Simulation summary

Q: What does r2SCAN give for ordered Sc0.4In0.2Al0.4N (C2/m, No. 12) (+2% biaxial strain in the (001) plane, other dimensions held) (remark: without LO-TO splitting)?
A: The top zone-centre optical mode is 717 cm^-1.